Computed values

Crystal	Symmetry	Case	Method	Quadrupole coupling eQVzz/h of ¹¹⁵In [MHz]	Net spin on the atom (in its Voronoi cell) [electrons]
ZnGaInO₄	P2/m, no. 10	substitutional Hg on the Ga site, Ga and Zn ordered in rows, charge 0, spin 1/2, about Cs symmetry, nucleus: In with 6 O at 2.15 to 2.22 Å, 5.67 Å from the atom with the most spin, mean of 2 alike	DD-PBE0 on HSE06 geometries	158	-0.001